| Crystal | Symmetry | Theory | Remark | Net moment [μB/atom] |
|---|---|---|---|---|
| Li<sub>2</sub>BaTa<sub>2</sub>O<sub>7</sub> | I4/mmm | r2SCAN | - | 0.00 |
| CsRb<sub>5</sub>BaBi<sub>4</sub>Zr<sub>4</sub>O<sub>18</sub> | P3m1 | r2SCAN | - | 0.00 |
| TlTaO4 | P2/c | r2SCAN | - | 0.00 |
| La<sub>3</sub>N<sub>2</sub> | Fddd | r²SCAN+rVV10 | - | 0.25 |
| AgBiCu<sub>15</sub>Ga<sub>8</sub>Al<sub>7</sub>Te<sub>32</sub> | P1 | HSEsol | - | 0.00 |
| TaRhTe<sub>2</sub> | Pmna | rev-vdW-DF2 | - | 0.00 |
| Na3O7Si2Tm | P6_3 | r2SCAN | 4f moments left out | 0.00 |
| RbKY<sub>2</sub>Ti<sub>2</sub>Sn<sub>2</sub>O<sub>12</sub> | P2<sub>1</sub> | r²SCAN+rVV10 | - | 0.00 |
| BaPb<sub>2</sub>Hf<sub>2</sub>S<sub>7</sub> | Cmc2<sub>1</sub> | r2SCAN | - | 0.00 |
| CsLa2AgSe4 | R3m | r²SCAN+rVV10 | - | 0.00 |
| GaNb<sub>4</sub>S<sub>9</sub> | P3m1 | r²SCAN+rVV10 | the magnetic order is undecided | 0.05 |
| BiRhTe | P3m1 | r²SCAN+D4 | - | 0.00 |
| HfTiW4 | F-43m | r2SCAN | - | 0.00 |
| Hg<sub>3</sub>Bi<sub>4</sub> | R-3m | r²SCAN+D4 | - | 0.00 |
| Ga<sub>2</sub>Al<sub>2</sub>GeSb<sub>2</sub>Te | P222 | r2SCAN | - | 0.00 |
| Rh<sub>2</sub>NbAl | I4/mmm | revTPSS | - | 0.00 |